Simulation summary

PBEsol predicts that the (11-20) facet of hexagonal ClFTi (space group P6_3/mmc) (film 8.1 angstroms in thickness) has a largest single-site spin moment (m_max) of 0.688 μ_B. optB88-vdW gives tetragonal Hf3O8Ti (space group I-42m) an average volume per atom of 11.1 A^3/atom. LAK predicts that Sn substituting for Al in AlB2P2As (space group Imm2) (1 in 5) (remark: doubtful: it includes the strain energy of another functional's geometry) has a ΔE_sub of 3.06 eV. LDA gives rhombohedral Al4CuRu (space group R-3m) a DOS near EF (about ±0.4 eV) of 0.394 states/eV per atom. PBE0@PBE gives a freestanding sheet of Mo2Se3Te a calculated electronic band gap of 2.61 eV. PBEsol predicts that tetragonal AgH4NaPt (space group I-4m2) has a formation energy per atom of -0.13 eV atom⁻¹. TASK predicts that the point defect Sb_Se in trigonal zirconium diselenide (ZrSe2) (space group P-3m1) (+0.75% biaxial strain in the (0001) plane, 1/18 doping) (remark: doubtful) has a total magnetization of the cell of 0.207 μ_B and a largest single-site spin moment (m_max) of 0.051 μ_B. PBE gives the point defect Pt_Cu in rhombohedral CuNa3O2 (space group R-3c) (site fraction 1/4) a total magnetization of the cell of 1 μ_B and a largest single-site spin moment (m_max) of 0.535 μ_B.